Zn(OH)2 (P212121)
functional: DFT (r2SCAN)
incompressibility: 46 GPa

CaAu2F8 (P4/mcc)
functional: DFT (r2SCAN)
EFG Vzz (Ca): 0.77 ×10²¹ V/m²
η of the EFG at Ca: 0.00
magnitude of the Ca quadrupole coupling constant: 0.762 MHz
frequency of the uppermost Ca NQR line: 0.163 MHz
EFG Vzz (F): 22.1 ×10²¹ V/m²
η of the EFG at F: 0.07

GaSnGe2 (I-42d)
functional: DFT (r2SCAN)
density of states at the Fermi level: 0.48 per eV per atom

Nb3V2Si3 (P63/mcm)
functional: DFT (r2SCAN)
atomic volume: 14.7 Å^3/atom

La8Pd5Pt (I-4)
functional: DFT (r2SCAN)
density of states at the Fermi level: 1.04 per eV per atom

BiCdI (P21/m)
functional: r2SCAN+rVV10
formation energy per atom: -0.31 eV per atom

Sr6Ni5O15 (R32)
functional: r2SCAN+U shifted to the HSE06 gap
index of refraction at 589 nm for light polarized perpendicular to the c-axis: 2.41
c-axis refractive index at 589 nm: 2.67

Sr2AuAs (R-3m)
functional: DFT (r2SCAN)
Eg (r2SCAN, no SOC): 0.40 eV

C24H20AlCl4P (I-4)
functional: r2SCAN+rVV10
B/G: 2.11
P-wave velocity VP: 3.60 km/s
transverse speed of sound: 1.94 km/s
average sound velocity: 2.17 km/s
Debye temperature: 287 K
minimum lattice thermal conductivity: 0.83 W/(m K)

ordered Mg0.5Cd0.5Po (R3m)
functional: r2SCAN+rVV10
energy separation between the two highest valence bands: 0.00 eV

LiGdSe2 (I41/amd)
functional: DFT (r2SCAN)
formation energy per atom: -1.91 eV per atom

LaTm3S6 (P21/m)
functional: DFT (r2SCAN)
remark: 4f levels left out
∂Eg/∂p: -36.7 meV/GPa
computed band gap volume deformation potential: 2.90 eV
computed volume deformation potential of the minimum direct band gap: 2.90 eV
hydrostatic bulk modulus: 79.1 GPa

NiRh2B2 (C2/c)
functional: DFT (r2SCAN)
formation energy per atom: -0.31 eV per atom

Ti8IrAl2 (Immm)
functional: DFT (r2SCAN)
average atomic basin volume of titanium from Bader analysis: 13.6 Å^3
average atomic basin volume of iridium from Bader analysis: 29.3 Å^3
average atomic basin volume of aluminum from Bader analysis: 23.5 Å^3

ScPaV2O8 (I-4)
functional: DFT (r2SCAN)
magnetization M: 0.17 μB per atom

Li2SrSnS4 (I-42m)
functional: DFT (r2SCAN)
∂Eg/∂p: 3.9 meV/GPa
computed band gap volume deformation potential: -0.15 eV
computed volume deformation potential of the minimum direct band gap: -0.15 eV
hydrostatic bulk modulus: 39.8 GPa